First-principles data

Al(Me-amd)(CH3)2 adsorbed on Al/Cu-terminated θ-CuAl2(101), Me-amd: N,N'-dimethylacetamidinate by rev-vdW-DF2 (remark: this method missed its lab check on binding energies) → Gibbs adsorption energy within the harmonic approximation at 200 °C and 10 Pa 0.19 eV, Gibbs adsorption energy within the harmonic approximation at 300 °C and 10 Pa 0.50 eV, Gibbs adsorption energy within the harmonic approximation at 400 °C and 10 Pa 0.81 eV
Si dangling-bond defect of the Si_2O≡Si type near the interface of SiO2 on Si(001), 1.2 Å into the Si from interface 1, total charge +1, reaction: Si-H + H on an anion → bare Si + H2 by r2SCAN meta-GGA (remark: one path at one site in one model; the reactants have a lower arrangement; only H's modes are counted; the same calculation in HSE06 missed its lab check) → zero-point energy correction to the forward activation energy, with hydrogen -0.167 eV, forward-barrier shift from zero-point motion with deuterium -0.118 eV, ΔZPE of the reverse barrier with hydrogen 0.027 eV, zero-point shift of the backward barrier, ²H 0.019 eV, ZPE correction to the reaction energy (H) -0.195 eV, zero-point energy correction to the reaction energy, with deuterium -0.138 eV
C-type Y2O3, F_O-Si_Y pair, most stable configuration of each charge state by DD-r²SCAN (remark: not checked against measurements) → P_min (q = 0), lowest principal value of the elastic dipole tensor P_ij (P > 0 for expansion) -10.2 eV, intermediate principal elastic dipole component, charge 0 (sign convention: positive = expansive) -5.7 eV, largest principal value of the elastic dipole tensor in charge state 0 (positive for lattice expansion) 8.4 eV
InGaZnO4, recoiling O atom, layered, Ga/Zn-ordered structure, axes b < a < c, bonded to 1 Ga and 3 In, 182-atom cell at 0 K, kicked along [-1 0.49 -0.37], 60° from pointing at a bonded neighbour, on a line that passes 0.8 Å from the Zn atom 3.7 Å ahead, one trajectory after a recoil of 20.6 eV by r2SCAN meta-GGA (remark: not checked against measurements; may be off, as a trajectory didn't conserve energy well; may depend on the k-points and the cell's size) → trajectory maximum of E_pot − E_pot(perfect crystal) 16.61 eV
clean Rh(111), gain peak (mostly the scissor of CH2 bonded to C and Rh) in the infrared difference spectrum (after less before, reacting groups only, field normal to the surface, 20 cm-1 line width) of the step ZnEt2 → ZnEt* + Et*, simulation cell of 1.0 nm² by r²SCAN+rVV10 (remark: not checked against measurements; the product may have lower forms) → gain in integrated IR intensity per cell, taken as that of one line of matching height 1.8 km/mol
bixbyite In2O3 (Ia-3), W_In-Vac_In pair, charge +1, spin 1/2, on the In site with 6 O at a mean 2.18 Å and the In site with 6 O at a mean 2.19 Å, about C1 symmetry, nucleus: In with 6 O at 2.10 to 2.27 Å, 2.22 Å from the atom with the most spin by PBEsol on HSE06 geometries (remark: this charge is never the stable one) → net spin within the atom's Voronoi cell -0.006 electrons
m-phase HfO2(010) film between TiN(001) contacts with 3.7 added oxygen atoms per square nanometer, Hf atom (bonded to 5 O at 1.94 to 2.25 Å and 1 H at 2.21 Å; bonded to the added H; 3.0 Å into the monoclinic HfO2(010) from the electrode's outer plane) at H on O's site (2.0 Å into the monoclinic HfO2(010) from the electrode's outer plane) in a stack by LAK ΔSCF on r²SCAN geometries (remark: atoms' shifts narrowly missed their lab check; one small model of the interface; a final state screened by an electron from the metal, up to 1 eV under the poorly screened one; the oxide's binding energies are probably too high) → Hf 4f XPS binding energy difference (solid vs. Fermi level minus gas-phase HfF4 vs. vacuum level) -8.37 eV
bare Cu(111), C atom (bonded to 3 H and Si; one of 3 alike) of intact adsorbed SiMe3(NH2), coverage 1.14 per nm² by RPBE ΔSCF on r²SCAN+rVV10 geometries (remark: not checked against measurements; the hole is probably overscreened in this small cell) → core-level C 1s binding-energy shift (relative to C bonded to 3 H and Si in gaseous SiMe3(NH2), after adding the adsorbate-free surface's work function) -0.71 eV
P on Ge's site near the interface of pseudomorphic Si0.5Ge0.5 on Si(001), depth in Si0.5Ge0.5 = 3.5 Å, relative to interface 1 by r2SCAN meta-GGA (remark: one site in one model; shallow levels aren't counted) → thermodynamically stable charge state for all Fermi levels in the Si0.5Ge0.5 gap 1 e
bare Ni(111), etch step NF3(g) → 2 F (each on 3 Ni) + NF (on 3 Ni) (NF3 breaking its N-F bond), 0.83 nm² cell by r²SCAN+rVV10 → r(F-N) at the TS, bond broken 1.56 angstrom, lower bound on the imaginary frequency of the first-order saddle point 270 cm-1
bare θ-TaN(0001), ending in Ta, Cl atom (bonded to 3 Ta of the surface) of reacted MoO2Cl2 (split into ClMo (on Ta), 2 × O (on Ta) and Cl (on Ta)), areal coverage of 1.12 per square nanometer by RPBE ΔSCF on r²SCAN+rVV10 geometries (remark: not checked against measurements; the surface is metastable, as it has a lower form; other products may be lower) → Cl 2p3/2 BE shift (after adding the work function of the surface without adsorbates, reference: Cl attached to Mo in MoO2Cl2 vapor) -1.35 eV
Ru(0001), with a quarter layer of O in hcp hollows (2×2), band of the skeletal bend at C bonded to three C, Pt and Ru (mixed with the skeletal bend at CH bonded to two C and Pt; Ru-C stretch of CH2 bonded to C and Ru; the 3rd highest in wavenumber of 4 such; one mode per cell) at the reacting site after the step Pt(MeCp)Me3 → C9H15Pt* + H* (Pt(MeCp)Me3 dissociates at a C-H bond of the ring's methyl), 1.0 nm² cell by r²SCAN+rVV10 (remark: not checked against measurements; the product may have lower forms) → surface-normal component of the infrared intensity per cell 3.7 km/mol
GaAs, O_As-Si_As pair, charge -1, spin 1/2, about C1 symmetry, nucleus: As with 4 Ga at 2.44 to 2.47 Å, 2.47 Å from the atom with the most spin by DD-PBE0 on HSE06 geometries (remark: this charge is never the stable one; the isotropic part lacks core polarization) → ⁷⁵As isotropic hyperfine coupling constant a_iso 91.7 MHz, ⁷⁵As dipolar hyperfine coupling A_dip (A∥ = A_iso + 2A_dip) 13.8 MHz
Cu3Sn (Pmmn), D0a structure, axes b < c < a, in shear on (010) along [100], other stresses relaxed by r2SCAN meta-GGA → relative change in shear-plane spacing at 1.4% shear strain 0.0 %, relative change in shear-plane spacing at 3.5% shear strain 0.2 %, relative change in shear-plane spacing at 7% shear strain 0.9 %, relative change in shear-plane spacing at 10.5% shear strain 1.7 %, relative change in shear-plane spacing at 14% shear strain 3.0 %, relative change in shear-plane spacing at 17.5% shear strain 4.3 %
bond-breaking attack by aqueous HF, with H3O⁺ present, on the Hf–O bond of the Hf-silicate model cluster Hf(OSiH3)2(OH)–OSiH3, with 3 extra waters treated explicitly, 1 mol L⁻¹ preassembled etchant, metal first coordinates the incoming group by ωB97M-V/SMD//B3LYP-D4 (remark: this method missed its lab check; the change with temperature is unreliable; the metal has fewer neighbors than in many solids, so may react far more easily than its film; the metal may hold too few waters; ωB97M-V's barriers on metals are below measured ones; forms with a further bridge, which can be much lower, were left out) → ΔG‡ at 80 °C (maximum rise in G from the reactants or any prior on- or off-path minimum) 30.2 kJ mol⁻¹, decadic logarithm of the Eyring–Polanyi rate per bond in s⁻¹ at 80 °C with the pre-formed etchant complex at 1 mol dm⁻³ 8.4
bare a-HfO2 surface, surface Hf atom (bonded to 5 O, and to F of the adsorbate; 1.7 Å below the adsorbate-free surface's top heavy atom) beside reacted HF (split into F (on Hf) and H (on O)), areal coverage of 0.84 per square nanometer by r²SCAN+rVV10 (remark: one small patch, and a learned potential made the glass; other products may be lower) → length of the shortest hafnium–oxygen bond 2.06 angstrom, max. Hf-O bond distance 2.24 angstrom, interatomic distance of the Hf-F bond (substrate to adsorbate) 1.91 angstrom